## Mn₄FeRu₃Ni₄Sn₄ (P4̄3m)
MACE-MPA-0 (machine-learned potential) results
energy of formation: -0.08 eV/atom

## NiPdSi₂O₈ (Imm2)
PBEsol results
remark: doubtful: the average over energy may be far from the value at the Fermi level itself, and can even change the other way
density of states within about 0.4 eV of the Fermi level: 0.311 states/eV per atom

## W₂MoSe₆ (P6̄m2), under 1.5 GPa pressure
HSE06+D3 results
computed smallest direct gap: 1.922 eV
hole mass (harmonic mean over directions): 0.815 m_e

## FeNi₄Cd₃ (P4/mmm)
r2SCAN-L results
net moment: 0.50 μB/atom

## SrPbPCl (Pmm2)
rVV10 results
density: 3.861 g/cm³
mean distance to the nearest neighbour: 2.780 Å
lattice constant a: 4.226 Å
lattice constant b: 5.118 Å
lattice constant c: 7.184 Å
mean distance from the Cl site to its 2 nearest neighbours: 2.821 Å

## PdIn2SnO6 (R3)
PBEsol results
energy of formation: -1.25 eV/atom

## Ta4VMo (Amm2)
r²SCAN results
density: 14.28 g/cm³
mean distance to the nearest neighbour: 2.725 Å
lattice constant a: 4.600 Å
lattice constant b: 3.226 Å
lattice constant c: 13.65 Å
mean distance from the V site to its 8 nearest neighbours: 2.766 Å

## Y₃Fe₂B₂N₃ (I4/mmm), spin polarization neglected
PBEsol results
volume: 11.7 Å³/atom

## NiTi₂Te₄ (C2/m)
N12 results
energy of formation: -0.62 eV/atom

## HfMoS₂Te₂ (P6̄m2)
r2SCAN+rVV10 results
energy of formation: -0.98 eV/atom

## BeP₂ (P2₁/c), under 5 GPa pressure
r²SCAN results
remark: doubtful
mean electron mass: 0.42 m_e

## Pd₄In₃Sn₂Sb (P3m1)
PBEsol results
energy of formation: -0.43 eV/atom